{"formula": "Fe2CrVO6", "sg": "R3, rhombohedral", "case": "start: HSE06", "xc": "spin-polarised G0W0@HSE06 (with r²SCAN+U's spin-orbit coupling added)", "band gap by G0W0 from HSE06 with spin-orbit coupling [eV]": 2.17, "splitting of the conduction edge between the spins by G0W0 from HSE06 with spin-orbit coupling [eV]": 1.82, "margin from the conduction edge up to the lowest empty d level by G0W0 from HSE06 with spin-orbit coupling [eV]": 0.00}